| formula | symmetry | system | functional | remark | result | measured |
|---|---|---|---|---|---|---|
| Ta₄O₅ | I4₁/amd | plane: (0 0 1), along: 1 0 0 | r2SCAN | - | ideal shear strength on the (001) plane along the a axis 12.7 GPa; critical shear strain γ_c at peak stress 18 % | - |
| Ag₂O | Fd3̄m | - | DD-r2SCANH with spin-orbit coupling | - | calculated band gap 3.84 eV | Ag2O (Pn-3m): band gap = 1.4 eV |
| LiCuIn₂Te₄ | I4̄ | - | r2SCAN+rVV10 | - | ΔH_f -0.53 eV atom⁻¹ | - |
| Sr₂CrTiO₆ | Cmmm | - | r2SCAN+U | - | net magnetization 0.00 μ_B/atom | - |
| RuNb₂O₆ | Pbcn | - | r2SCAN | - | volume per atom 11.2 Å3/atom | - |
| TaFe2As3 | C2/m | - | r2SCAN+rVV10 | - | ΔH_f -0.19 eV atom⁻¹ | - |
| ordered GaSb₀.₅As₁.₅ | P3m1 | - | r2SCAN+rVV10 | - | mass density 5.71 g/cm3; ΔE vs. competing phases 35 meV per atom; energy of cohesion 3.27 eV atom⁻¹; electronic density of states at the Fermi level N(E_F) 0.14 per eV per atom | - |
| CaMn₂Au₄ | I4/mmm | - | r2SCAN | - | mass density 11.90 g/cm3; ΔE vs. competing phases -10 meV per atom; energy of cohesion 3.71 eV atom⁻¹; electronic density of states at the Fermi level N(E_F) 0.39 per eV per atom | - |
| Cu15O12(AsO4)2 | C2/m | - | r2SCAN | the magnetic order is undecided | net magnetization 0.02 μ_B/atom | - |
| PdTiO₄ | I4₁md | without spin polarization | r2SCAN | - | mass density 5.72 g/cm3; energy of cohesion 5.22 eV atom⁻¹ | - |
| CuW₂O₇ | C2/c | - | r2SCAN+rVV10 | - | volume per atom 11.4 Å3/atom | - |
| Li₄MoO₄ | Cmcm | - | r2SCAN | - | volume per atom 10.2 Å3/atom | - |
| Au2SbSe3 | C2/m | no spin | r2SCAN+rVV10 | - | ΔH_f -0.09 eV atom⁻¹ | - |
| SnIr2O7 | P42/mmc | - | r2SCAN+rVV10 | - | ΔH_f -0.91 eV atom⁻¹ | - |
| BaNb2Co2As4 | Imma | - | r2SCAN | - | ΔH_f -0.63 eV atom⁻¹ | - |
| Li₅V₃O₆F₂ | Pmma | - | r2SCAN+U | the magnetic order is undecided | largest atom-resolved magnetic moment 1.49 μ_B; saturation magnetic polarisation J_s 0.17 T; energetic preference for ferromagnetism over the lowest-lying alternative ordering -43 meV per magnetic atom | - |
| Mn₃Co₄Al | Im3̄m | - | r2SCAN | - | net magnetization 1.51 μ_B/atom | - |
| Cs₄BiCu₆SbF₂₂ | Pm | - | r2SCAN+U | - | ΔH_f -2.33 eV atom⁻¹ | - |
| TiNbFe₄Sn₂ | P4/mmm | - | PBEsol | - | bulk modulus B_0 195 GPa | - |
| Sc2TiN3 | I4/mmm | - | PBEsol+DMFT at 600 K with a fixed double counting | - | proportion of states on the magnetic ions at the poorer edge of the DMFT band gap, defined as 0 if the gap is absent or set by a broad band 0.00 % | - |
| YAl₃O₆ | C2/c | - | DD-RSH-CAM with spin-orbit coupling | - | calculated band gap 8.04 eV | - |
| CuRuO₃ | Cmmm | - | r2SCAN | - | calculated band gap 0.00 eV | - |
| BaV₂Se₄ | I422 | - | r2SCAN | - | mass density 4.45 g/cm3; energy of cohesion 4.34 eV atom⁻¹; electronic density of states at the Fermi level N(E_F) 0.258 per eV per atom | - |
| YPtGaO₅ | P2₁2₁2₁ | - | r2SCAN+U | - | volume per atom 11.0 Å3/atom | - |
| CuHfTaTe₅ | C2/m | without spin polarization | r2SCAN+rVV10 | - | volume per atom 28.5 Å3/atom | - |
| Ca5Si2 | Pbam | - | r2SCAN | - | volume per atom 29.9 Å3/atom | - |
| BiPtTiO₆ | P2₁2₁2₁ | - | r2SCAN+rVV10 | - | net magnetization 0.00 μ_B/atom | - |
| FeNi₂Ge₂As | Pnma | - | r2SCAN | - | largest atom-resolved magnetic moment 1.96 μ_B; saturation magnetic polarisation J_s 0.00 T; abs(P(E_F)) 0.00 %; energetic preference for ferromagnetism over the lowest-lying alternative ordering -65.2 meV per magnetic atom | - |
| Zr₆MnTe₂ | P6̄2m | double counting: fixed, bands: r2scan, kelvin: 600 | r2SCAN+DMFT at 600 K with a fixed double counting | - | proportion of states on the magnetic ions at the poorer edge of the DMFT band gap, defined as 0 if the gap is absent or set by a broad band 0.00 % | - |
| V₂OCl₄ | C2/m | - | r2SCAN+U+rVV10 | - | ΔH_f -1.70 eV atom⁻¹ | - |
| ErCrCoSi₂ | Cmme | - | PBEsol+DMFT at 600 K with a fixed double counting, paramagnetic | 4f levels left out; 4f moments left out | charge gap of the paramagnetic DMFT solution 0.0 eV; instantaneous local moment from dynamical mean-field theory 3.03 μ_B; long-time local moment from DMFT 2.49 μ_B | - |
| Ba8Y4CuW3O24 | I4/mmm | - | r2SCAN+U | - | largest atom-resolved magnetic moment 0.71 μ_B; saturation magnetic polarisation J_s 0.00 T; energetic preference for ferromagnetism over the lowest-lying alternative ordering -8 meV per magnetic atom | - |